Computed values

[PBEsol] NiAl (Pm-3m), step running parallel to [010] on Al-terminated (100) terraces, stepped (501) surface, terraces 14.3 Å across, non-reconstructed one-layer step, edge termination of second-lowest PBEsol formation energy with chemical potentials halfway between their limits, most undercoordinated atom Al (6 neighbors), Al-enriched by 0.5 atoms per repeat length compared with bulk and terraces: number of extra broken bonds per step period relative to the terraces (2.98 Å cutoff) = 6, repeat distance along the step = 2.86 Å, step height h = 2.86 Å